Simulation summary

Compound	Symmetry	Functional	Intrinsic (phonon-limited) resistivity along the easy transport direction at 300 K [μΩ·cm]	Resistivity anisotropy ρ_max/ρ_min	Square-wire resistivity ρ (w = 8 nm, T = 300 K) [μΩ·cm]
B2 IrAl	Pm-3m	PBEsol	3.39	1.00	38.0
TlTiTaSe4	P3m1	PBEsol	68.51	22.97	85.6